First-principles data

CdSnPSb in R3m, S substituting for P, 1 in 7 by PET-OMat-S (machine-learned potential) -> substitution energy -0.78 eV
Al3P2As in Pmn21, (100) surface, 9.9 Å film by HSE06@PBE -> ionization potential 6.04 eV
TiBiRu2O6 in R3 by r2SCAN (remark: doubtful: it includes the strain energy of another functional's geometry) -> formation energy -1.58 eV/atom
TiNbRu2 in Fm-3m by r2SCAN (remark: doubtful) -> density of states within about 0.2 eV of the Fermi level 0.794 states/eV per atom
Sn2Sb2Te5 in Cm, substitutional bismuth on the tellurium site (site 3 of 5), substituted fraction x = 1/20 by PBEsol -> computed gap between filled and empty levels 0.000 eV
Cu2WS2Se2 in Cmm2 by PBEsol+U -> hole mass (harmonic mean over directions) 0.697 m_e
MoReS2Se2 in P1, neutral selenium-site vacancy (site 4 of 4), supercell of 24 atoms by PBE+D3(BJ) (remark: doubtful: the cells may differ in a second way, such as a distortion that only some of them made, so their differences needn't come from the stated change) -> density of states within about 0.4 eV of the Fermi level 0.325 states/eV per atom
GaAlAsSb in P3m1, (11-20) surface, 6.3 Å film by HSE06@PBE -> computed smallest direct gap 1.490 eV
Bi2Sb2SeSTe4 in Cm by r2SCAN -> volume 33.4 Å³/atom
K2Au2GeSe4, thin film exposing the (010) face, thickness t ≈ 10 Å (ordered-cell indices) by r2SCAN -> electron affinity 3.59 eV
ZrSiC2 in P3m1, substitutional arsenic on the carbon site (site 6 of 6), substituted fraction x = 1/18 by PET-OMat-S (machine-learned potential) -> substitution energy -1.27 eV
rhodium metal by PBEsol -> lattice constant a 3.780 Å, density 12.66 g/cm³, mean distance to the nearest neighbour 2.673 Å, mean distance from Rh to its 12 nearest neighbours 2.673 Å [experiment: a = 3.8 Å (fcc, 298 K), density 12.44 g/cm³ (298 K)]